Computed values

Task: estimate the DFT-PBEsol result for a (110) film of TiPt2Al (about 8 Å thick).
Answer: lattice parameter a 4.002 Å, b-axis length 7.275 Å, average nearest-neighbor distance 2.621 Å and out-of-plane distance between the outermost atoms 6.488 Å

Q: What does DFT-r2SCAN give for BaSr4La (space group Amm2)?
A: The lattice parameter a is 6.911 Å, the b-axis length is 12.55 Å, the unit cell dimension c is 7.391 Å, the density is 3.247 g cm⁻³, the average nearest-neighbor distance is 4.127 Å and the mean interatomic distance between barium and its 12 nearest neighbouring atoms is 4.235 Å.

Q: What does DFT-HSE06 give for P substituting for O (site 1 of 5) in β-MgMoO4 (space group C2/m) (1 in 32)?
A: The lattice parameter a is 10.48 Å, the b-axis length is 9.508 Å, the unit cell dimension c is 7.111 Å, the d_avg (doped site to nearest atom) is 2.242 Å and the atomic volume change ΔΩ/Ω0 is 4.954 %.

Q: What does DFT-r2SCAN give for tin replacing indium in InGa2AlAs4 (space group Pmm2) (1-in-4 replacement)?
A: The lattice parameter a is 4.095 Å, the b-axis length is 8.190 Å, the unit cell dimension c is 11.63 Å, the average of the 4 shortest interatomic distances from the doping site is 2.664 Å and the atomic volume change ΔΩ/Ω0 is 1.047 %.

Task: estimate the DFT-r2SCAN result for Ti4Ta3NbC8 (space group C2/m).
Answer: lattice parameter a 20.36 Å, b-axis length 3.115 Å, unit cell dimension c 5.399 Å and ∠(a, c) of the conventional cell 95.05 deg

Q: What does DFT-r2SCAN give for Ti3Co2Pd2As4 (space group Pm)?
A: The lattice parameter a is 6.265 Å, the b-axis length is 3.776 Å and the unit cell dimension c is 7.178 Å.

Task: estimate the DFT-r2SCAN result for tantalum replacing vanadium in V3Te (space group Pm-3n) (1-in-24 replacement).
Answer: lattice parameter a 4.902 Å, average of the 14 shortest interatomic distances from the doping site 2.869 Å and atomic volume change ΔΩ/Ω0 1.187 %

Q: What does DFT-r2SCAN give for K2TiFeO6 (space group P4mm)?
A: The lattice parameter a is 3.604 Å and the unit cell dimension c is 10.63 Å.

Task: estimate the DFT-r2SCAN result for carbon replacing sulfur (site 1 of 3) in α′-Ga2S3 (space group Cc) (1-in-24 replacement).
Answer: lattice parameter a 11.20 Å, b-axis length 6.421 Å, unit cell dimension c 6.979 Å, average of the 3 shortest interatomic distances from the doping site 1.959 Å and atomic volume change ΔΩ/Ω0 -1.729 %

Task: estimate the DFT-r2SCAN result for scandium replacing strontium (5-fold site) in Sr3Sn2O7 (space group Cmcm) (1-in-6 replacement).
Answer: lattice parameter a 20.65 Å, b-axis length 5.747 Å, unit cell dimension c 5.770 Å, average of the 5 shortest interatomic distances from the doping site 2.204 Å and atomic volume change ΔΩ/Ω0 0.485 %

Q: What does DFT-r2SCAN give for Ta5Sb4 (space group I4/m)?
A: The lattice parameter a is 10.31 Å, the unit cell dimension c is 3.567 Å, the density is 12.19 g cm⁻³, the average nearest-neighbor distance is 2.808 Å and the minimum interatomic distance is 2.792 Å.
When Ta5Sb4 (I4/m) is measured, a = 10.248, c = 3.546 Å (Ti5Te4 type).

Q: What does DFT-r2SCAN give for SrHF (space group P4/nmm)?
A: The lattice parameter a is 4.120 Å and the unit cell dimension c is 5.823 Å.